We ran rev-vdW-DF2 on Cu2HfBr6 in C2/m and found that its net moment is 0.00 μB/atom.
We ran r2SCAN on CdK2O2 in Pbcn, no. 60 and found that its net moment is 0.00 μB/atom.
When PbPtS3 in Pnma, no. 62 is calculated with r2SCAN, the net moment is 0.00 μB/atom.
We ran r²SCAN+rVV10 on cesium cadmium phosphate (CsCdPO4) in P31c, no. 159 and found that its net moment is 0.00 μB/atom.